Computed values

With DFT-PBEsol, we obtain for akimotoite (MgSiO3) [R-3] (-4.5% uniaxial strain along [1-100], other dimensions held) a hole conductivity effective mass (directional harmonic mean) of 1.435 m_0, an E_strain of 27.09 meV atom⁻¹ and an applied uniaxial stress (σ > 0 for tension) of -22.04 GPa.